formula & case & functional & remark & effective U for charge state 0 [eV] \\
\hline
near-interface V_Ga at HfO$_2$/GaN(0001) & GaN (0001) Ga-face against HfO$_2$, interface 1, 6.1 Å into GaN, site bonded to 4 N & hybrid DFT (HSE06) & one site in one model; a broken-symmetry spin state; this method missed its lab check & 0.62 \\
Ga replacing Si near the interface of an amorphous SiO$_2$ layer on amorphous InGaZnO$_4$ & distance to interface 2 = 0.3 Å, in a-SiO$_2$, O coordination number 4 & hybrid DFT (HSE06) & one site in one model; involves a charge at which the stack's own anions bond to each other; this method missed its lab check & 0.36 \\